Computed values

## amorphous indium gallium zinc oxide with an atomic ratio of In:Ga:Zn = 2:1:3, In atom (neighbours O at 2.12, 2.12, 2.15, 2.15, 2.20 and 2.30 Å; nearest metal Zn at 3.02 Å; 2.78 Å from the defect) at interstitial H (charge +1; as a hydroxyl; nearest metals In at 2.5 Å, Zn at 2.6 Å, In at 2.6 Å, Zn at 2.7 Å and Zn at 2.8 Å)
LAK ΔSCF on r2SCAN geometries results
remark: not checked against measurements; a learned potential made the glass; without the cell's charged background, about 0.2 eV higher per unit of positive charge
In 3d XPS binding energy shift vs. the mean over In atoms in the defect-free film: 0.03 eV

## a-InZnO (In:Zn = 2:1), In atom (with a share of the trapped electrons; neighbours O at 2.13, 2.15, 2.25 and 2.25 Å; nearest metal In at 2.81 Å; 1.94 Å from the defect) at an O vacancy holding one H (charge -1; as H on metal; the missing O was bonded to 3 In and 1 Zn; nearest metals In at 1.9 Å, In at 2.1 Å, In at 2.6 Å, Zn at 2.7 Å and In at 2.9 Å)
r2SCAN ΔSCF results
remark: not checked against measurements; a learned potential made the glass; it may ionize in a larger cell; metals trap two of the electrons, and in HSE06 such forms are almost never as stable as charge +1; without the cell's charged background, about 0.2 eV higher per unit of positive charge
In 3d XPS binding energy shift vs. the mean over In atoms in the defect-free film: -0.22 eV

## amorphous InGaZnO4 generated with a cooling rate of 3 K/ps, In atom (neighbours O at 2.04, 2.05, 2.09, 2.17 and 2.24 Å; nearest metal Ga at 3.06 Å; 2.64 Å from the defect) at interstitial H (charge +1; as a hydroxyl; nearest metals Ga at 2.4 Å, Zn at 2.5 Å, In at 2.6 Å, In at 3.1 Å and Zn at 3.1 Å)
r2SCAN ΔSCF results
remark: not checked against measurements; a learned potential made the glass; without the cell's charged background, about 0.2 eV higher per unit of positive charge
In 3d XPS binding energy shift vs. the mean over In atoms in the defect-free film: 0.00 eV

## amorphous indium gallium zinc oxide with an atomic ratio of In:Ga:Zn = 1:4:1, In atom (neighbours O at 2.07, 2.16, 2.18, 2.21 and 2.32 Å; H at 1.85 Å; nearest metal Ga at 3.02 Å; 1.85 Å from the defect) at interstitial H (charge -1; as H on metal; nearest metals In at 1.9 Å, Ga at 1.9 Å, Zn at 2.6 Å, Ga at 2.8 Å and Zn at 3.1 Å)
HSE06 ΔSCF on r2SCAN geometries results
remark: not checked against measurements; a learned potential made the glass; usually not the lowest form at this charge; includes a lasting rearrangement of the glass; without the cell's charged background, about 0.2 eV higher per unit of positive charge
In 3d XPS binding energy shift vs. the mean over In atoms in the defect-free film: 0.10 eV

## amorphous indium gallium zinc oxide with an atomic ratio of In:Ga:Zn = 4:1:1, In atom (with a share of the trapped electrons; neighbours O at 2.12, 2.20, 2.28 and 2.36 Å; nearest metal In at 3.16 Å; 1.87 Å from the defect) at an O vacancy holding one H (charge -1; as H on metal; the missing O was bonded to 4 In; nearest metals In at 1.9 Å, In at 1.9 Å, In at 2.2 Å, In at 2.7 Å and In at 3.9 Å)
HSE06 ΔSCF on r2SCAN geometries results
remark: not checked against measurements; a learned potential made the glass; it may ionize in a larger cell; metals trap two of the electrons, and in HSE06 such forms are almost never as stable as charge +1; without the cell's charged background, about 0.2 eV higher per unit of positive charge
In 3d XPS binding energy shift vs. the mean over In atoms in the defect-free film: -0.65 eV

## a-InZnO (In:Zn = 1:2), metal atom (of those within 4 Å) whose 1s level changes most at an O vacancy (charge +2)
LAK ΔSCF on r2SCAN geometries results
remark: not checked against measurements; a learned potential made the glass; without the cell's charged background, about 0.2 eV higher per unit of positive charge; some sites aren't minima in HSE06; some sites include a lasting rearrangement of the glass
ΔE_B(In 3d) relative to the In average in the defect-free film (mean of 9 sites where the atom is In): 0.30 eV
ΔE_B(In 3d) relative to the In average in the defect-free film (minimum of 9 In sites): -0.07 eV
maximum ΔE_B(In 3d) over 9 In-occupied sites, referenced to the mean for In in the defect-free film: 0.54 eV

## amorphous indium gallium zinc oxide with an atomic ratio of In:Ga:Zn = 2:3:1, In atom (neighbours O at 2.12, 2.15, 2.15 and 2.30 Å; H at 1.82 Å; nearest metal Zn at 3.04 Å; 1.82 Å from the defect) at interstitial H (charge -1; as H on metal; nearest metals In at 1.8 Å, Ga at 1.9 Å, In at 2.5 Å, Zn at 2.6 Å and In at 3.2 Å)
HSE06 ΔSCF on r2SCAN geometries results
remark: not checked against measurements; a learned potential made the glass; usually not the lowest form at this charge; without the cell's charged background, about 0.2 eV higher per unit of positive charge
In 3d XPS binding energy shift vs. the mean over In atoms in the defect-free film: 0.62 eV

## amorphous indium gallium zinc oxide with an atomic ratio of In:Ga:Zn = 3:2:1, metal with a share of the trapped electrons at an O vacancy (charge 0)
r2SCAN ΔSCF results
remark: not checked against measurements; a learned potential made the glass; some sites may ionize in a larger cell; some sites aren't minima in HSE06; some sites include a lasting rearrangement of the glass
avg. ΔBE(In 3d) (9 sites bonded to 5 O, vs. mean In BE of the defect-free film): -0.38 eV

## amorphous indium gallium zinc oxide with an atomic ratio of In:Ga:Zn = 2:1:2, In atom (neighbours O at 2.08, 2.26, 2.27, 2.28 and 2.31 Å; H at 1.83 Å; nearest metal Ga at 3.22 Å; 1.83 Å from the defect) at interstitial H (charge -1; as H on metal; nearest metals In at 1.8 Å, In at 2.2 Å, Ga at 2.7 Å, Zn at 2.8 Å and Ga at 2.9 Å)
LAK ΔSCF on r2SCAN geometries results
remark: not checked against measurements; a learned potential made the glass; usually not the lowest form at this charge; without the cell's charged background, about 0.2 eV higher per unit of positive charge
In 3d XPS binding energy shift vs. the mean over In atoms in the defect-free film: -0.06 eV

## amorphous In-Ga-Zn oxide (In:Ga:Zn = 10:1:1), In atom (with a share of the trapped electrons; neighbours O at 2.06, 2.16, 2.18 and 2.43 Å; nearest metal In at 2.85 Å; 2.09 Å from the defect) at an O vacancy holding one H (charge -1; as H on metal; the missing O was bonded to 3 In and 1 Zn; nearest metals In at 2.1 Å, In at 2.1 Å, Zn at 2.2 Å, In at 2.6 Å and Zn at 3.7 Å)
HSE06 ΔSCF on r2SCAN geometries results
remark: not checked against measurements; a learned potential made the glass; it may ionize in a larger cell; metals trap two of the electrons, and in HSE06 such forms are almost never as stable as charge +1; without the cell's charged background, about 0.2 eV higher per unit of positive charge
In 3d XPS binding energy shift vs. the mean over In atoms in the defect-free film: -0.34 eV

## amorphous In2O3, In atom (with a share of the trapped electrons; neighbours O at 2.09, 2.13, 2.27 and 2.29 Å; nearest metal In at 2.82 Å; 2.5 Å from the defect) at interstitial H (charge -1; as a hydroxyl; nearest metals In at 2.5 Å, In at 2.6 Å, In at 2.8 Å, In at 2.9 Å and In at 3.3 Å)
HSE06 ΔSCF on r2SCAN geometries results
remark: not checked against measurements; a learned potential made the glass; it may ionize in a larger cell; metals trap two of the electrons, and in HSE06 such forms are almost never as stable as charge +1; without the cell's charged background, about 0.2 eV higher per unit of positive charge
In 3d XPS binding energy shift vs. the mean over In atoms in the defect-free film: -0.27 eV

## amorphous indium gallium zinc oxide with an atomic ratio of In:Ga:Zn = 5:1:3, In atom (with a share of the trapped electrons; neighbours O at 2.14, 2.23, 2.23 and 2.32 Å; nearest metal In at 2.97 Å; 1.98 Å from the defect) at an O vacancy holding one H (charge -1; as H on metal; the missing O was bonded to 3 In and 1 Zn; nearest metals In at 1.6 Å, In at 2.0 Å, Zn at 2.1 Å, In at 2.7 Å and In at 3.4 Å)
LAK ΔSCF on r2SCAN geometries results
remark: not checked against measurements; a learned potential made the glass; it may ionize in a larger cell; metals trap two of the electrons, and in HSE06 such forms are almost never as stable as charge +1; without the cell's charged background, about 0.2 eV higher per unit of positive charge
In 3d XPS binding energy shift vs. the mean over In atoms in the defect-free film: -0.05 eV

## a-InGaO (In:Ga = 1:2), In atom (with a share of the trapped electrons; neighbours O at 2.17, 2.23, 2.32 and 2.55 Å; nearest metal In at 2.86 Å; 4.03 Å from the defect) at an O vacancy holding one H (charge -1; as H on metal; the missing O was bonded to 3 Ga; nearest metals Ga at 1.9 Å, Ga at 2.1 Å, Ga at 2.4 Å, Ga at 2.7 Å and Ga at 3.4 Å)
HSE06 ΔSCF on r2SCAN geometries results
remark: not checked against measurements; a learned potential made the glass; it may ionize in a larger cell; metals trap two of the electrons, and in HSE06 such forms are almost never as stable as charge +1; without the cell's charged background, about 0.2 eV higher per unit of positive charge
In 3d XPS binding energy shift vs. the mean over In atoms in the defect-free film: -0.61 eV

## amorphous In-Ga-Zn oxide (In:Ga:Zn = 3:1:1), In atom (with a share of the trapped electrons; neighbours O at 2.03, 2.26 and 2.30 Å; nearest metal Ga at 2.66 Å; 1.45 Å from the defect) at an O vacancy (charge 0; the missing O was bonded to 2 In and 1 Ga; nearest metals In at 1.4 Å, Ga at 1.8 Å, In at 2.9 Å, In at 3.3 Å and Zn at 3.5 Å)
HSE06 ΔSCF on r2SCAN geometries results
remark: not checked against measurements; a learned potential made the glass; includes a lasting rearrangement of the glass
In 3d XPS binding energy shift vs. the mean over In atoms in the defect-free film: 0.17 eV

## a-InZnO (In:Zn = 5:1), In atom (neighbours O at 2.13, 2.17, 2.20, 2.34 and 2.42 Å; H at 1.80 Å; nearest metal In at 3.23 Å; 1.8 Å from the defect) at an O vacancy holding two H (charge 0; as two H on metals; the missing O was bonded to 3 In; nearest metals In at 2.0 Å, In at 2.3 Å, In at 2.5 Å, Zn at 2.9 Å and In at 3.4 Å)
HSE06 ΔSCF on r2SCAN geometries results
remark: not checked against measurements; a learned potential made the glass
In 3d XPS binding energy shift vs. the mean over In atoms in the defect-free film: 0.07 eV

## a-InGaO (In:Ga = 2:1), In atom (neighbours O at 2.09, 2.12, 2.18 and 2.21 Å; H at 1.81 Å; nearest metal Ga at 3.20 Å; 1.81 Å from the defect) at an O vacancy holding two H (charge 0; as two H on metals; the missing O was bonded to 2 In and 2 Ga; nearest metals In at 1.9 Å, Ga at 2.1 Å, In at 2.1 Å, Ga at 2.9 Å and Ga at 3.4 Å)
r2SCAN ΔSCF results
remark: not checked against measurements; a learned potential made the glass; includes a lasting rearrangement of the glass
In 3d XPS binding energy shift vs. the mean over In atoms in the defect-free film: 0.04 eV